Calculated properties

compound, case, theory, result
wurtzite Al0.75Sc0.25N with zirconium substituted on 6.25% of cation sites and a compensating cation-vacancy concentration of 2.08% of cation sites, "(0001) film at +1% biaxial strain, one quasi-random Al32Sc12Zr3N48 cell, lowest unconstrained path found for polarization reversal in 48 formula units", r²SCAN+rVV10, volume per cation site (at the transition state) 22.95 Å³; c/a ratio (at the transition state) 1.464; computed band gap (at the transition state) 2.71 eV
Pca2₁ ZrO2 with Zn on 3.12% and Mo on 3.12% of the cation sites, "stress-free, one quasi-random Zr30ZnMoO64 cell, uniform polarization reversal with oxygen crossing the cation planes, through Pbcm", r²SCAN+rVV10, volume per cation site (at the transition state) 32.93 Å³; computed band gap (at the transition state) 2.07 eV